{"formula": "Ag_Cu at the θ-CuAl2(001) (Al-terminated)/bilayer-graphene coincidence interface", "case": "most stable site, one solute atom per 1.08 nm², matched at 3:20 surface cells, rotated by 15°, graphene strained by 3.5% and -0.4%", "xc": "r²SCAN+rVV10", "remark": "an idealized interface, with no sites tried inside the graphene", "minimum Ag-Al distance from the solute [Å]": 2.58, "minimum Ag-Cu distance from the solute [Å]": 2.69, "Ag solute Voronoi volume [Å^3]": 16.8}